When a Zn atom (bonded to 3 O; to 5 O without the defect; 3.62 Å from the defect) at an O vacancy holding two H (charge +2; as one H on metal and a hydroxyl; the missing O was bonded to 2 Ga and 1 Zn; nearest metals Ga at 1.7 Å, Zn at 2.0 Å, Ga at 2.9 Å, Zn at 3.0 Å and Ga at 3.3 Å) in gallium zinc oxide (amorphous, 1 Ga per 5 Zn) is calculated with LAK on r2SCAN geometries (remark: such values missed their lab check; a learned potential made the glass; the sign means little, as η is near 1), the C_Q (e²qQ/h) of ⁶⁷Zn is -45.9 MHz.
When a Mo_{Al} center in ordered In₀.₂₅Al₀.₇₅P [P4̄3m, cubic] (alloy with ordered site occupancies) is calculated with HSE06 hybrid DFT, the maximum stable charge state is 1 e and the minimum stable charge state is -1 e.
We ran harmonic transition-state theory on rev-vdW-DF2 on the surface reaction CH₂N* → CH₂* + N* on aluminum-terminated D023-ZrAl₃(110) (remark: this method missed its lab check on barriers) and found that its 200 °C forward rate constant, log10(k/s⁻¹) is -0.2, its 300 °C forward rate constant, log10(k/s⁻¹) is 2.2, its 400 °C forward rate constant, log10(k/s⁻¹) is 3.9 and its base-10 logarithm of the per-site reverse rate constant in s⁻¹ at 300 °C and unit coverages is -4.0.
We ran r2SCAN meta-GGA on the (N_{O} + N_{O}) complex in rutile GeO₂ (C1 geometry, q = -1) and found that its avg. N–Ge separation (3 Ge neighbours, N of the defect nearer to its closest Ge) is 1.846 angstrom, its average N–Ge bond length (3 bonds) for the defect N atom farther from its nearest Ge is 1.885 angstrom and its total magnetic moment (spin contribution) is 1 Bohr magnetons.
When the reaction TaCp(NH)* + H* → Ta(NH)* + CpH* on N-terminated ε-TaN(10-11) is calculated with harmonic transition-state theory on RPBE//rev-vdW-DF2 (remark: the saddle has no imaginary mode on a rigid slab; the surface itself rearranges; the saddle is only one stage's, and another may be higher; DFT didn't follow the whole path; the saddle is mainly another motion than the bond's breaking), the log10 of the forward reaction rate per site in s⁻¹ at unit coverages and 200 °C is -29.0, the log10 of the forward reaction rate per site in s⁻¹ at unit coverages and 300 °C is -21.7, the log10 of the forward reaction rate per site in s⁻¹ at unit coverages and 400 °C is -16.6 and the base-10 logarithm of the per-site reverse rate constant in s⁻¹ at 300 °C and unit coverages is -4.8.
When the etch step Cl2(g) → Cl (on 1 As) + Cl (on 1 In) (Cl2 breaking its Cl-Cl bond) on clean InAs(110) (periodic slab with a lateral area of 1.57 nm²) is calculated with r2SCAN+rVV10, the vibrational zero-point correction to the product energy with respect to the infinitely separated reactants is 0.02 eV.
We ran ωB97X-D3(BJ) on gaseous GaCl2(NiPr2) (name: dichloro(diisopropylamido)gallium) and found that its Ga partial atomic charge (Hirshfeld) is 0.51 e, its Hirshfeld charge on each Cl atom is -0.21 e and its net Hirshfeld charge on the diisopropylamido (NiPr₂) ligand is -0.09 e.
When the step MoI₄* + Si* → MoI₃* + SiI* on Si-terminated Mo₃Si(110) at a pre-existing Si coverage of 17.7 per nm² (simulation cell of 1.35 nm² in the surface plane) is calculated with harmonic transition-state theory on RPBE//rev-vdW-DF2 (remark: the surface itself rearranges; the search may have missed a lower arrangement of the layer; the path may rise further; only an estimate, as no saddle converged), the log10 of the forward reaction rate per site in s⁻¹ at unit coverages and 200 °C is 4.9, the log10 of the forward reaction rate per site in s⁻¹ at unit coverages and 300 °C is 6.3, the log10 of the forward reaction rate per site in s⁻¹ at unit coverages and 400 °C is 7.2 and the base-10 logarithm of the per-site reverse rate constant in s⁻¹ at 300 °C and unit coverages is -7.0.
We ran HSE06 ΔSCF on r2SCAN+rVV10 geometries on a surface O atom (bonded to 3 Al; 1.3 Å below the adsorbate-free surface's top heavy atom) beside intact adsorbed acetic acid on clean amorphous Al₂O₃ (coverage 0.90 × 10¹⁴ cm⁻²) (remark: one small patch, and a learned potential made the glass; at best metastable, as a reacted form is lower) and found that its O 1s BE (vs. E_vac of the adsorbate-free surface, one-point calibration to experiment) is 537.31 eV and its O 1s BE shift from the substrate signal is 0.48 eV.
We ran HSE06//r2SCAN+rVV10 on the removal of one surface atom as SiCl(g) on Si(111) with a full OH monolayer on the surface Si atoms, after 5.2 nm⁻² of the OH have been replaced by Cl (lateral cell area of 1.15 nm²) (remark: not checked against measurements; an upper bound) and found that its minimum removal energy over the sites sampled, any ligands coming from the surface is 6.06 eV.
When a slab model of the orthorhombic Pbcn HfO₂ (011) surface (free-standing, 8 cation layers) (Miller indices referred to a 4.9 × 5.7 × 5.2 Å cell, 3 H₂O adsorbed per 38 Å² surface cell on each side) is calculated with r2SCAN+rVV10 (remark: not checked against measurements), the effective coordination number (ECN) in cation layer 1 from the surface, top and bottom averaged is 5.7, the effective coordination number (ECN) in cation layer 2 from the surface, top and bottom averaged is 5.8, the effective coordination number (ECN) in cation layer 3 from the surface, top and bottom averaged is 5.8 and the effective coordination number (ECN) in cation layer 4 from the surface, top and bottom averaged is 5.9.
We ran DD-r2SCAN on the (Ge_{Si} + P_{Si}) complex in β-Si₃N₄ (total spin moment of 1 μB in the -2 charge state and 0 μB in the -3 charge state) (remark: it has rearranged away from the named sites; one charge is never the lowest (negative U); the pair isn't bound at some charges; such barriers missed their lab check, and real ones can be far lower) and found that its classical barrier to electron trapping by the defect in charge state -2, from configuration-coordinate curves is 0.03 eV and its E_b (Marcus), electron capture, q = -2 is 0.02 eV.
We ran r2SCAN+rVV10 on tetragonal (P42/nmc) Hf0.5Zr0.5O2 with Y on 3.12% of the cation sites and P on 3.12% of the cation sites (stress-free, one quasi-random Hf15Zr15YPO64 cell) and found that its density ρ is 8.074 g/cm^3 and its effective polar phonon wavenumber is 200 cm-1.
When the reaction MoH2Cp2(g) + 14 H2(g) → Mo(s) + 10 CH4(g) is calculated with ωB97M(2) with measured sublimation enthalpies (remark: the same calculation in ωB97M-V missed its lab check), the ΔH_298K for the reaction is -10.75 eV.
When the etch step (*Ge)GeF3 + *Ge-F → *Ge + *Ge + GeF4(g) (GeF4 leaving, with a neighbour's F; once the site has reacted with 2 F2) on Si₀.₅Ge₀.₅(100)-(2×1), with one F on each dimer atom (lateral cell area of 1.22 nm²) is calculated with RPBE//r2SCAN+rVV10 (remark: r2SCAN+rVV10 missed its lab check on barriers; a higher saddle may lie on the way; one random arrangement of the alloy; the saddle covers only a later part of the step; the saddle covers only part of the step), the transition-state energy relative to the adsorbed products is 0.63 eV.
We ran r2SCAN meta-GGA on an O atom (bonded to 3 In and 1 Zn; 3.72 Å from the defect) at an O vacancy holding one H (charge -1; as H on metal; the missing O was bonded to 2 In and 2 Zn; nearest metals In at 2.0 Å, Zn at 2.0 Å, In at 2.1 Å, Zn at 2.3 Å and Ga at 3.4 Å) in amorphous In-Ga-Zn oxide (In:Ga:Zn = 2:1:2) (remark: not checked against measurements; a learned potential made the glass; it may ionize in a larger cell; metals trap two of the electrons, and in HSE06 such forms are almost never as stable as charge +1; without the cell's charged background, about 0.2 eV higher per unit of positive charge; with the core hole its sign may differ) and found that its initial-state O 1s core-level binding energy shift relative to the O average in the defect-free film is -0.23 eV and its ΔE_B(O 1s, initial state) with respect to the same site in the defect-free cell is -0.43 eV.
We ran r2SCAN meta-GGA on an H atom (of a hydroxyl; nearest O at 0.968 and 2.50 Å; its O has Zn at 2.00 Å (which has 4 O), Zn at 2.01 Å (4 O), Zn at 2.07 Å (5 O)) at an O vacancy holding two H (charge +2; as one H on metal and a hydroxyl; the missing O was bonded to 3 In and 1 Zn; nearest metals Zn at 1.7 Å, In at 2.0 Å, In at 2.6 Å, In at 3.0 Å and In at 3.6 Å) in indium zinc oxide (amorphous, 1 In per 3 Zn) (remark: such values missed their lab check, which had only other elements; a learned potential made the glass) and found that its C_Q(²H) is 0.295 MHz and its EFG asymmetry parameter η is 0.01.
We ran DD-PBE0 on HSE06 geometries on the (C_{N} + C_{N}) complex in w-AlN (charge +3, spin 1/2, about Cs symmetry, nucleus: Al with 3 N at 1.85 Å and 1 C at 2.24 Å, 3.15 Å from the atom with the most spin, mean of 2 alike) (remark: the isotropic part lacks core polarization) and found that its isotropic ²⁷Al HFCC is 7.02 MHz and its ²⁷Al anisotropic hyperfine constant b (A∥ = a + 2b) is 2.78 MHz.
When the (S_{O} + Zr_{Si}) complex in α-quartz SiO₂ (total spin moment of 1 μB in the -1 charge state and 0 μB in the -2 charge state) is calculated with DD-r2SCAN (remark: it has rearranged away from the named sites; a lower electronic state was found; one vibration describes it poorly; such values missed their lab check), the S_HR in charge state -1, from the geometry of charge state -2 is 120, the effective phonon energy ħΩ in charge state -1, along the -1/-2 configuration coordinate is 20 meV, the S_HR in charge state -2, from the geometry of charge state -1 is 80, the effective phonon energy ħΩ in charge state -2, along the -1/-2 configuration coordinate is 27 meV and the FWHM at 0 K of the luminescence from hole capture by a centre of charge -2 is 0.62 eV.
When Si–O bond cleavage in Si(CH₂CH₂CF₃)(CH₃)₂-OSiH₃ (silylated oxide or low-k film cluster model) by HF₂⁻ in aqueous solution (3 additional explicit water molecules, 1 M etchant, associative mechanism) is calculated with LC-ωPBE-D3(BJ)/SMD//B3LYP-D4 (remark: this method missed its lab check), the free energy of activation ΔG_act (25 °C, max. rise from reactants or any prior minimum) is 93.0 kJ/mol and the per-bond log10 TST rate (rate in s⁻¹) for 1 M etchant at T = 25 °C is -3.5.
When S on O's site in wurtzite ZnO [P63mc] (charge +1, spin 1/2, about C1 symmetry, nucleus: Zn with 3 O at 1.93 to 1.94 Å and 1 S at 2.28 Å, 2.28 Å from the atom with the most spin, the higher in isotropic coupling's size of 2 such) is calculated with PBEsol on HSE06 geometries (remark: this charge is never the stable one; not fully relaxed; probably depends on the cell's size; sensitive to the k-mesh; the isotropic part lacks core polarization), the isotropic hyperfine coupling constant of ⁶⁷Zn is -5.45 MHz and the axial hyperfine parameter b(⁶⁷Zn) (where A∥ = a + 2b) is 1.55 MHz.
We ran ωB97M-V/SMD//B3LYP-D4 on Si(GeH₃)(OH)F–GeH₃ + H2O (aqueous Si–Ge cleavage, SiGe cluster model) (associative mechanism, in pure water, 3 extra water molecules treated explicitly) (remark: this method missed its lab check) and found that its ΔG(separated reactants → product complex) at 25 °C is -86.8 kJ/mol.
When an extra Mn atom in amorphous Al2O3 (Fermi level at mid-gap) is calculated with PBEsol on r2SCAN geometries (remark: not checked against measurements; a learned potential made the glass), the thermodynamically stable charge state is 2 e.
When the (V_{Si} + Fᵢ) complex in 4H-SiC (at the h site of Si, total magnetic moment 1 μ_B for q = 0 and 2 μ_B for q = -1) is calculated with DD-r2SCAN (remark: the spin is unsure; may be a broken-symmetry spin state; other motions may carry the capture; such barriers missed their lab check, and real ones can be far lower), the E_b (Marcus), electron capture, q = 0 is 0.79 eV.
We ran PBEsol on r2SCAN+rVV10 geometries on a free-standing (111) film of 6 cation layers cut from polar orthorhombic (Pca21) Hf0.5Zr0.5O2 (polar axis c, Hf and Zr in alternate planes, with 1 × (OH⁻ added on the positive face and H⁺ added on the negative face), doped with 1 La for Hf and 1 interstitial H per 45 Å² cell, dopants in the middle layers) (remark: not checked against measurements; sensitive to the arrangement of H; its sign can depend on which middle layer the dopants took) and found that its change in vacuum-level offset upon doping (positive-polarization face minus negative-polarization face) is -0.19 eV.
When the band of the Ga-O stretch of OH bonded to Ga (one mode per cell) at the reacting site before the step O-SnMe3* + H2O → O-SnMe2(OH)* + CH4 (earlier: SnMe4 binds at O-H and loses Me as CH4) on amorphous InGaZnO₄ surface carrying 6.9 × 10¹⁴ OH/cm² (lateral cell size 1.2 nm²) is calculated with rev-vdW-DF2 (remark: such values missed their lab check in r2SCAN+rVV10; one small patch, and a learned potential made the glass), the ν̃_harm is 581 cm-1.
We ran PBEsol on rescaled r2SCAN geometries on a Clᵢ center in IrSi [Pnma, orthorhombic] (at 1 bar Cl₂, assuming no compound formation) (remark: not checked against measurements; the small cell strains the interstitial, raising its energy) and found that its log10 of the chlorine solubility (atoms per host atom) at 100 °C is -67.1, its log10 of the chlorine solubility (atoms per host atom) at 400 °C is -39.3 and its log10 of the chlorine solubility (atoms per host atom) at 800 °C is -26.3.
We ran r2SCAN meta-GGA on an O atom (bonded to 1 Ga and 3 Zn; 2.61 Å from the defect) at interstitial H (charge +1; as a hydroxyl; nearest metals Ga at 2.4 Å, Zn at 2.5 Å, Zn at 2.5 Å, Zn at 2.7 Å and Zn at 2.7 Å) in amorphous Ga-Zn oxide (Ga:Zn = 1:2) (remark: such values missed their lab check; a learned potential made the glass; includes a lasting rearrangement of the glass) and found that its ¹⁷O quadrupole coupling constant (C_Q) is 2.43 MHz and its EFG asymmetry parameter η is 0.45.
We ran r2SCAN+rVV10//rev-vdW-DF2 on adsorbed HfH(NH₂) on Hf/N-terminated HfN(100) (remark: the same calculation in rev-vdW-DF2 missed its lab check) and found that its reaction energy for formation from Hf(s) and NH₃(g) is -1.48 eV.
When the (B_{Si} + O_{N}) complex in Si₂N₂O [Cmc2₁, orthorhombic] (most stable geometry for each charge state) is calculated with r2SCAN meta-GGA (remark: the pair may not be bound; not checked against measurements), the relaxation volume of the defect with charge -2, electron chemical potential at the VBM is 2.9 Å3, the Ω_rel for q = -2 with E_F at the conduction-band minimum is -18.4 Å3, the sensitivity of the defect formation energy to biaxial tensile strain in the (001) plane, charge state -2, electron chemical potential at the VBM is -167 meV/% and the formation energy strain slope, uniaxial tension ∥ [100], q = -2, E_F − E_VBM = 0 is -49 meV/%.
When an F atom (bonded to Ti of the surface) of intact adsorbed ClF3 on hydroxylated anatase TiO2(001), with 4.7 terminal OH per nm² (coverage 0.78 per nm²) is calculated with r2SCAN ΔSCF on r2SCAN+rVV10 geometries (remark: not checked against measurements; the real surface's full reconstruction is left out; partly dissociated, with a bond stretched by over 18%), the E_B(F 1s) minus mean E_B of the 3 F bonded to Cl in gaseous ClF₃ is -3.37 eV, the initial-state contribution to the F 1s XPS shift relative to F bonded to Cl in the isolated ClF₃ molecule, averaged over 3 such atoms is -1.16 eV and the final-state (screening) contribution to the F 1s binding-energy shift relative to F bonded to Cl in gaseous ClF₃, averaged over 3 such atoms is -2.21 eV.
We ran optB88-vdW//rev-vdW-DF2 on the surface reaction SiH₂Cl₂(ads) → SiHCl₂(ads) + H(ads) on Co/Si-terminated CoSi(100) initially covered with CO at 3.4 per nm² (simulation cell of 1.17 nm² in the surface plane) (remark: not checked against measurements) and found that its reaction energy with each species adsorbed separately is 0.21 eV.